In2B3Sb5 in R3m | HSE06 (remark: doubtful) | density of states within about 0.2 eV of the Fermi energy 0.356 states/eV per atom
Ag3Si2 in R-3m | r2SCAN+SOC | density of states within about 0.2 eV of the Fermi energy 0.276 states/eV per atom
MoNb2Hf in P4/mmm, strained +3% in shear between [001] and [100] | r2SCAN | density of states within about 0.2 eV of the Fermi energy 1.150 states/eV per atom | mean Fermi velocity ⟨vF⟩ 4.316 10⁵ m/s | energy relative to the unstrained structure 0.939 meV/atom | shear stress 0.771 GPa
Ta2Te in P4/nmm | HSE06+D3(BJ) | density of states within about 0.2 eV of the Fermi energy 0.580 states/eV per atom